First-principles data

Formula & Space group & Case & Method & Remark & Result \\
\hline
ZB GaAs & - & Ti_i center & r2SCAN with HSE06 band edges & further charges may be stable & emission FWHM at 300 K for electron capture in charge state +2 0.18 eV \\
ZnCa2N2 & I4/mmm & Ca_i center & r2SCAN with HSE06 band edges & further charges may be stable & emission FWHM at 300 K for electron capture in charge state +2 0.35 eV \\
GaZnLa3Se7 & P6_3 & F_Se center, 6c lattice site at (0.09, 0.57, 0.73) in reduced coordinates & r2SCAN+rVV10 with HSE06 band edges & - & emission FWHM at 300 K for electron capture in charge state 0 0.45 eV \\
Sr3WO6 & R-3 & Cl on O's site, site 18f at 0.03 0.18 0.41 & r2SCAN with HSE06 band edges & further charges may be stable & emission linewidth at 300 K for hole capture by the 0 charge state 0.69 eV \\
argutite (GeO2) & - & C_O center & r2SCAN with HSE06 band edges & further charges may be stable & emission linewidth at 300 K for hole capture by the -1 charge state 0.60 eV \\
ScPSe3S & P-1 & Sc_i center & r2SCAN+rVV10 with HSE06 band edges & - & emission FWHM at 300 K for electron capture in charge state +2 0.29 eV \\
NaCl-type BaSe & - & V_Ba center & r2SCAN+rVV10 with HSE06 band edges & - & emission FWHM at 300 K for electron capture in charge state -1 0.32 eV \\
Bi2GeO5 & Cmc2_1 & Ge_Bi center & r2SCAN with HSE06 band edges & - & emission linewidth at 300 K for hole capture by the -1 charge state 0.66 eV \\
Ag3K3As2 & R-3m & O_As center & r2SCAN+rVV10 with HSE06 band edges & - & emission linewidth at 300 K for hole capture by the -1 charge state 0.28 eV \\
CaHfS3 & Pnma & Ca on Hf's site & r2SCAN with HSE06 band edges & further charges may be stable & emission FWHM at 300 K for electron capture in charge state -1 0.47 eV \\
Cu2AgPSe4 & I-42m & Ni_Cu center & r2SCAN with HSE06 band edges & - & emission FWHM at 300 K for electron capture in charge state +1 0.20 eV \\
ZnBr2 & I4_1/acd & Nd_Zn center & r2SCAN+rVV10 with HSE06 band edges & - & emission linewidth at 300 K for hole capture by the 0 charge state 0.57 eV \\